DFT results

Calculations on WMoRh2 [I4/mmm] with DFT-PBEsol yield an E$_f$ of -0.20 eV atom⁻¹.
With DFT (LDA), we obtain for YScGa$_2$N$_4$ [P4mm, no. 99] (remark: doubtful) a directional harmonic mean hole mass ⟨1/m$_h$*⟩⁻¹ of 0.377 m_0.
With DFT-PBEsol, we obtain for InGa$_4$As$_3$Sb$_2$ [R3m, no. 160] a Debye temperature derived from elastic moduli of 271.2 K.
Calculations on HfNb2N [P4/nmm] with hybrid DFT (HSE06) yield a calculated E$_{gap}$ of 0.00 eV.
Calculations on Cs$_4$Pt$_2$S$_2$TeSe [Cm, no. 8] (at p = 2 GPa) with DFT-PBEsol yield a lowest Γ-point phonon frequency excluding acoustic modes (imaginary reported as negative) of 39.50 1/cm.
Calculations on LuAlB$_2$O$_6$ [R$\bar{3}$, no. 148] with DFT (r2SCAN) yield a cell parameter a of 4.672 Å, a cell parameter along the c axis of 15.04 Å, a theoretical density of 5.599 g cm⁻³ and an average nearest-neighbor distance ⟨d$_{NN}$⟩ of 1.517 Å.
With r2SCAN+D3(BJ)-ATM, we obtain for YAsV$_2$O$_8$ [I$\bar{4}$m2, no. 119] a directional harmonic mean hole mass ⟨1/m$_h$*⟩⁻¹ of 1.527 m_0.
Calculations on Sc$_2$InAlN$_4$ [P3m1, no. 156] with hybrid DFT (HSE06) yield a lowest Γ-point phonon frequency excluding acoustic modes (imaginary reported as negative) of 89.23 1/cm.
Calculations on Pd$_4$AgAl$_5$ [P4/mmm, no. 123] with PET-OMat-S (machine-learned potential) (remark: without LO-TO splitting) yield a maximum zone-center phonon frequency (no LO-TO splitting) of 311 1/cm.
Calculations on ZnHg$_4$Se$_4$Te [I$\bar{4}$m2, no. 119] with DFT (r2SCAN) yield a volume of 29.2 A^3/atom.
Calculations on Mg$_3$YAu$_4$ [P4/mmm, no. 123] (at the lattice parameters of Mg$_3$YPd$_4$) with OFR2 yield a calculated E$_{gap}$ of 0.00 eV.
Calculations on Ba$_2$Ag$_3$Ga [Pmm2, no. 25] with MACE-MPA-0 (machine-learned potential) yield a lowest Γ-point phonon frequency excluding acoustic modes (imaginary reported as negative) of 54.68 1/cm.